Computed values

r2SCAN+rVV10 run on antipolar orthorhombic (Pbca) Hf0.5Zr0.5O2 with uncompensated vacancies on 3.12% of the O sites, clamped to the polar phase's (111) plane at 0% biaxial strain, in its own lowest orientation, one quasi-random Hf16Zr16O62 cell finished: mean Bader net atomic charge on hafnium = 2.72 e, mean Bader net atomic charge on zirconium = 2.55 e, mean Bader net atomic charge on oxygen = -1.36 e